Compound, Space group, Theory, "Electrons per atom (filled shells, V 3d)", "Band centre from the Fermi level (filled shells, V 3d) [eV]", "Electrons per atom (filled shells, Se 4p)", "Band centre from the Fermi level (filled shells, Se 4p) [eV]"
VNaSe2, #166, DFT-r2SCAN, 3.6, -1.81, 4.9, -2.94